Simulation summary

| compound | symmetry | case | theory | calculated lowest direct bandgap [eV] | directionally averaged hole effective mass (harmonic mean) [m₀] |
|---|---|---|---|---|---|
| IBr3 | P-1 | at 1 GPa | HSE06+D3 | 2.080 | 1.661 |